crystal; system; method; remark; activation barrier (from the adsorbed state) [eV]; transition-state energy (relative to the separated reactants) [eV]; reverse barrier (from the adsorbed products) [eV]; overall barrier (largest rise from any state to a later one, desorption included) [eV]
amorphous SiO2 with 4.1 F per nm²; etch step (*O)2SiF2 + HF(g) + H2O(g) → (*O)SiF3 + *OH + H2O(g) (HF breaking the Si-O back bond, with H2O as the proton's relay), at the Si that starts bonded to F at 1.56, F at 1.58, O at 1.60 and O at 1.61 Å, whose 1.61 Å bond breaks, 1.45 nm² cell; RPBE//r2SCAN+rVV10; "r2SCAN+rVV10 missed its lab check on barriers; one patch of a glass that a learned potential made; one site of one small amorphous model; the surface is metastable, as it has a lower form"; 0.29; 0.27; 0.56; 0.35